{"formula": "polar-face SiO2/4H-SiC interface model 4", "case": "C atom (bonded to 1 C at 1.45 Å and 2 Si at 1.89 to 1.93 Å; 1.7 Å from the defect's centre; 1.5 Å into the 4H-SiC from the interface at the Si face (0001) of 4H-SiC) at a regular C-C bond with added 2 F (charge +1; spin moment 1 μB; 0.1 Å into the 4H-SiC from the interface at the Si face (0001) of 4H-SiC) in a stack", "xc": "HSE06", "remark": "one small model of the interface; the passivant doesn't stay bonded at the defect; a bond of the stack has broken; the named bond stays whole, and another breaks", "IAO partial charge on C in the ground state [e]": -0.50}